Li2Al2SeS3 in C2 by r2SCAN => ΔE$_f$ -1.42 eV atom⁻¹
C$_{22}$H$_{36}$N$_4$O$_8$ in P$\bar{1}$ by r2SCAN+rVV10 => ΔE$_f$ -0.31 eV atom⁻¹
Ga$_4$Bi in Imma by r2SCAN => ΔE$_f$ 0.15 eV atom⁻¹
La$_3$PtIn$_{11}$ in P4/mmm by r2SCAN => ΔE$_f$ -0.60 eV atom⁻¹
K$_2$CrTe$_3$O$_{12}$ in C2/m by r2SCAN => ΔE$_f$ -1.47 eV atom⁻¹
Cu7Ti10S20 in Cm by r2SCAN => ΔE$_f$ -1.24 eV atom⁻¹
La$_4$SiO$_2$ in Cmcm by r2SCAN => ΔE$_f$ -1.95 eV atom⁻¹
LiSrSnN in I4mm by r2SCAN => ΔE$_f$ -0.60 eV atom⁻¹
Ca$_2$Cu$_4$GeSb$_3$ in P$\bar{4}$m2 by r2SCAN => ΔE$_f$ -0.43 eV atom⁻¹
Cs$_3$ReH$_8$ in I$\bar{4}$2m by r2SCAN => ΔE$_f$ -0.31 eV atom⁻¹
CsScPo$_2$ in P6$_3$/mmc by r2SCAN+rVV10 => ΔE$_f$ -1.22 eV atom⁻¹
TiPtZn in P$\bar{6}$2m by r2SCAN => ΔE$_f$ -0.75 eV atom⁻¹
CrNi$_2$Si$_3$ in Pmc2$_1$ by r2SCAN => ΔE$_f$ -0.35 eV atom⁻¹
C$_4$H$_{12}$AgNSe$_5$ in Cc by r2SCAN+rVV10 => ΔE$_f$ -0.12 eV atom⁻¹
EuMn$_2$P$_2$ in P$\bar{3}$m1 by r2SCAN => ΔE$_f$ -1.02 eV atom⁻¹
LiTiCoGe in F$\bar{4}$3m by r2SCAN => ΔE$_f$ -0.51 eV atom⁻¹
LuRuAsO in P4/nmm by r2SCAN => ΔE$_f$ -1.99 eV atom⁻¹
Li$_2$Mg$_2$RhPdZn$_2$ in P$\bar{4}$m2 by r2SCAN => ΔE$_f$ -0.43 eV atom⁻¹
Pt$_3$Cu$_3$Al$_2$ in Pmmm by r2SCAN => ΔE$_f$ -0.62 eV atom⁻¹
NbNi$_3$P$_2$ in Pm by r2SCAN => ΔE$_f$ -0.69 eV atom⁻¹
Ag2Cu(SeO3)2 in C2/m by r2SCAN+rVV10 => ΔE$_f$ -0.64 eV atom⁻¹
Pt$_2$PdIn in P2$_1$/m by r2SCAN => ΔE$_f$ -0.41 eV atom⁻¹
Y$_4$MgZn$_2$Ga in R$\bar{3}$m by r2SCAN => ΔE$_f$ -0.39 eV atom⁻¹
TlAlThS$_4$ in P2$_1$/m by r2SCAN+rVV10 => ΔE$_f$ -1.53 eV atom⁻¹